Task: estimate the r2SCAN+U result for Ba$_4$CoO$_{12}$Re$_2$ (space group #166).
Answer: u$_{rms}$,∥c(O, 298 K) 0.090 Å and √⟨u_⊥c²⟩ of O at 298 K 0.090 Å